First-principles data

Calculations on Ga2AlBN4 [Pm] with mBJ yield a hole mass (harmonic mean over directions) of 0.723 m_e.